Crystal; Space group; System; Functional; Remark; Result; experiment
triclinic Ba2PN3; P-1; -; r²SCAN; -; computed minimum vertical band gap 2.300 eV; -
orthorhombic strontium gallate; Ama2; -; HISS; -; "computed maximum gap around the Fermi energy 5.439 eV; computed energy gap between occupied and unoccupied states 5.439 eV"; SrGa2O4 (phase not stated): optical gap 4.7 eV (optical absorption)
tetragonal CoSmSb2; P4/nmm; -; r²SCAN; -; "electronic density of states near the Fermi level (within about 0.4 eV) 1.224 states/eV per atom; electron spin polarization in an energy window around EF 45.07 %; largest single-site spin moment (m_max) 5.600 Bohr magnetons"; -
trigonal Pt2SnSSe5; P3m1; Te_S center, 1/4 substitution; rev-vdW-DF2; doubtful: it includes the strain energy of another functional's geometry; energy of substitution 0.20 eV; -
cubic CuIr7; Fm-3m; Au_Cu center, 1/4 substitution; BLYP; -; electronic density of states near the Fermi level (within about 0.4 eV) 1.199 states/eV per atom; -
orthorhombic Ag3BrI2; Imm2; -; PET-OMAD-S (machine-learned potential); without LO-TO splitting; ω_max(Γ) 132 cm⁻¹; -
(100)-oriented tetragonal ordered Ga0.4Al0.6Sb surface; I-4m2; 8.7 Å thin film; PBEsol; -; VBM depth below vacuum 4.75 eV; -
WSSe; P-6m2; Fe substituting for W (next to 6 S), 1 in 8; LDA; -; "net spin magnetic moment per cell 2 Bohr magnetons; largest single-site spin moment (m_max) 1.736 Bohr magnetons"; -
monoclinic PtZrSSe3; Cm; atomically thin sheet, 2-layer stack; sX-LDA; doubtful; VBM depth below vacuum 5.70 eV; -
rhombohedral Rh3Zr2Si; R-3m; N_i× center, 24-atom simulation cell; HSE06; -; electronic density of states near the Fermi level (within about 0.4 eV) 0.385 states/eV per atom; -
L12 CuAu3; -; -; PBEsol; -; electronic density of states near the Fermi level (within about 0.4 eV) 0.270 states/eV per atom; -
trigonal AlCu9NiRu; P3m1; V_Cu× center (next to 3 Al, 10 Cu and 1 Ru), 36-atom cell, chemical potentials of the pure elements; optB88-vdW; doubtful: it includes the strain energy of another functional's geometry; defect formation enthalpy ΔHf 0.32 eV; -
TaCrN; P31m; -; PBEsol; -; "elastic stiffness constant C33 432.6 GPa; elastic stiffness constant C44 167.4 GPa; Voigt-Reuss-Hill Poisson ratio ν_VRH 0.294; polycrystalline longitudinal elastic wave velocity vl 6.337 km s⁻¹; polycrystalline shear wave velocity 3.421 km s⁻¹; Debye temperature from elastic wave velocities 506.9 K"; -
tetragonal Al2IrO6; P42/mnm; Zn_Al center, 1/8 substitution; r²SCAN; -; energy of substitution 5.74 eV; -
SrMoNiP2; I-4m2; neutral Mo-on-Ni antisite, 25-atom cell; MS-B86bl; -; electronic density of states near the Fermi level (within about 0.4 eV) 0.535 states/eV per atom; -
orthorhombic Zr5C4N; Immm; V_Zr× center (site 3 of 3), 30-atom cell, chemical potentials of the pure elements; r²SCAN; -; defect formation enthalpy ΔHf 7.80 eV; -
(100)-oriented orthorhombic PbRb2O3 surface; Pnma; 9.1 Å thin film; r²SCAN; -; VBM depth below vacuum 4.18 eV; -
tetragonal PtFe8; I4/mmm; -; HSE06; doubtful: it includes the strain energy of another functional's geometry; enthalpy of formation -0.11 eV per atom; -
trigonal ordered Hf0.75Zr0.25Se0.75Te1.25; P3m1; I_Te center (site 1 of 5), 1/20 substitution; r2SCAN+D3(BJ); -; electronic density of states near the Fermi level (within about 0.4 eV) 0.242 states/eV per atom; -
(100)-oriented monoclinic ZnPtSr2 surface; P21/m; 5.8 Å thin film; N12; -; electronic density of states near the Fermi level (within about 0.2 eV) 0.581 states/eV per atom; -
Ru2Ge3; P-4c2; Fe substituting for Ge (5-fold site), 1 in 24; DSH; doubtful: the moment doesn't fit the electron count, so bands are partly filled on this k-mesh; "computed energy gap between occupied and unoccupied states 0.000 eV; net spin magnetic moment per cell 5.25 Bohr magnetons; largest single-site spin moment (m_max) 4.101 Bohr magnetons"; -
TiNi5; Cmmm; (010) surface, 5.3 Å film; PBEsol; -; electronic density of states near the Fermi level (within about 0.2 eV) 1.202 states/eV per atom; -
rhombohedral ZnCaSbH; R-3m; Te_Sb center, 1/8 substitution; HSE06; -; "computed maximum gap around the Fermi energy 1.044 eV; computed energy gap between occupied and unoccupied states 0.000 eV"; -
tetragonal ordered In0.5Al0.5P0.5As0.5; P-4m2; Al_P× center, 32-atom cell, chemical potentials of the pure elements; r²SCAN; doubtful; defect formation enthalpy ΔHf 3.42 eV; -
rhombohedral AlCo4Mn2Ge; R-3m; Mg_Mn center, 1/8 substitution; SevenNet-0 (machine-learned potential); -; energy of substitution 0.43 eV; -
tetragonal Bi2SnLa; P4/mmm; -; AM05; -; electronic density of states near the Fermi level (within about 0.4 eV) 0.644 states/eV per atom; -
(110)-oriented antifluorite lithium sulfide surface; Fm-3m; 16.0 Å thin film; WC; -; VBM depth below vacuum 5.36 eV; -
MgSc2Hf; P4/mmm; neutral Sc vacancy, 48-atom cell; mBEEF; -; electronic density of states near the Fermi level (within about 0.4 eV) 0.976 states/eV per atom; -
orthorhombic Ta2HfC2; Immm; C_i× center, 35-atom cell, chemical potentials of the pure elements; HSE06; doubtful: it includes the strain energy of another functional's geometry; defect formation enthalpy ΔHf -1.36 eV; -
orthorhombic Cd4Ca3; Immm; -; PET-MAD-S 1.6 (machine-learned potential); -; enthalpy of formation -0.33 eV per atom; -
monoclinic HgSb2SeSCl2; Cm; -; PBEsol; -; enthalpy of formation -0.45 eV per atom; -
orthorhombic Cu3SbS4; Pmn21; Bi_Sb center, 1/4 substitution; PET-OMAD-S (machine-learned potential); -; energy of substitution 0.08 eV; -